Task: estimate the PET-OMat-S (machine-learned potential) result for Cd3SnS2Te2 in P3m1 (at 6 GPa).
Answer: lowest Γ-point phonon frequency excluding acoustic modes (imaginary reported as negative) -31.06 1/cm

Task: estimate the PBEsol result for Cd2SnO4 in C2/m.
Answer: formation energy -1.3 eV per atom

Task: estimate the SG4 result for HfTiRuN3 in I4mm.
Answer: atomic volume 10 A^3/atom

Q: What does PET-OMAD-S (machine-learned potential) give for PbMgSSe in P-4m2 (remark: without LO-TO splitting)?
A: The highest phonon wavenumber at q = 0 (without LO–TO splitting) is 304 1/cm.